Computed values

Within r2SCAN, the (001) surface of MgRh4Se8 (F-43m) (5.2 Å film) is found to have a density of electronic states g(E) within roughly 0.2 eV on either side of the Fermi level of 0.741 states/eV per atom.
Co3AgCu3 (I4mm) was studied in r2SCAN+rVV10, where its density of electronic states g(E) within roughly 0.4 eV on either side of the Fermi level equals 0.523 states/eV per atom, its spin polarization near the Fermi level equals -50.50 % and its largest on-site spin moment equals 1.952 Bohr magnetons.
Vac_Rh⁰ (site 1 of 2) in VWRh6 (P-6m2) (pure-element reservoirs, 24-atom supercell) was studied in rev-vdW-DF2 (remark: doubtful: it includes the strain energy of another functional's geometry), where its formation energy E_f equals 2.56 eV.
Within PBEsol, Cd_Zn in Cr4ZnC2P (P-6m2) (1 out of 4) (remark: doubtful: the cells may be in different spin or electronic states, so their differences needn't come from the stated change) is found to have a substitutional energy of 0.36 eV.